According to DFT-PBE, a Hf-for-K substitution (Hf_{K}) in KIn4 in I4/mmm (1/5 substitution) has a ⟨d⟩ from the doped site to its 16 NNs of 3.910 Å and a ΔV/V (per-atom volumes) of -0.635 %. At the DFT-PBEsol level, Zr substituting for K in KBi2 in I41/amd (under +3.6% of biaxial strain in the (001) plane, 1 in 8) shows a ⟨d⟩ from the doped site to its 16 NNs of 3.935 Å and a ΔV/V (per-atom volumes) of -3.853 %.